Computed values

zinc blende ZnO co-doped with 8.33% Li and 8.33% Al on the cation sites (stress-free, one quasi-random Zn40Li4Al4O48 cell) was studied in PBEsol (remark: the same calculation in HSE06 missed its lab check), where its calculated electronic band gap (counting any defect levels) equals 0.89 eV.